Computed values

[r²SCAN on HSE06 geometries] gallium mononitride, point defect F_i, charge 0, spin 1/2, about Cs symmetry, nucleus: Ga with 4 N at 1.96 to 1.97 Å, 2.63 Å from the atom with the most spin (remark: this charge is never the stable one): quadrupole coupling eQVzz/h of ⁶⁹Ga = 4.28 MHz, net spin on the atom (in its Voronoi cell) = -0.002 electrons
[hybrid DFT (HSE06)] monoclinic gallia, F_O-V_Ga, charge +1, spin 3/2, on the Ga site with 4 O at a mean 1.84 Å and the O site with 3 Ga at a mean 1.91 Å, about Cs symmetry, nucleus: Ga with 4 O at 1.82 to 1.87 Å, 1.87 Å from the atom with the most spin, mean of 2 alike (remark: the ground state is unsure): quadrupole coupling eQVzz/h of ⁶⁹Ga = -20.1 MHz, field-gradient asymmetry η = 0.41, net spin on the atom (in its Voronoi cell) = -0.006 electrons, net s spin on the atom (in its PAW sphere) = -0.006 electrons, net p spin on the atom (in its PAW sphere) = -0.011 electrons, net d spin on the atom (in its PAW sphere) = 0.006 electrons
[PBEsol on HSE06 geometries] monoclinic indium gallium zinc oxide (P2/m), point defect V_Zn, Ga and Zn ordered in rows, charge -1, spin 1/2, about Cs symmetry, nucleus: Ga with 5 O at 1.85 to 2.18 Å, 4.46 Å from the atom with the most spin, mean of 2 alike (remark: this charge is never the stable one): quadrupole coupling eQVzz/h of ⁶⁹Ga = 12.0 MHz, net spin on the atom (in its Voronoi cell) = 0.000 electrons